Computed values

diamond cubic Si (space group Fd-3m), Se on Si's site next to interstitial O, charge 0, Cs symmetry, local vibrational mode: the 2nd highest of 2, mostly of atoms other than the defect's O by r2SCAN => Δω_harm (¹⁶O → ¹⁸O at the defect O) -3.0 cm^-1